Calculated properties

WC predicts that a (101̄0) surface slab of Zr₈Sc (~7 Å slab cut parallel to {11-20} of the hexagonal parent structure, with Ta occupying the outermost Zr sites) has a density of states N(E) averaged over approximately EF ± 0.2 eV of 1.895 states/eV per atom.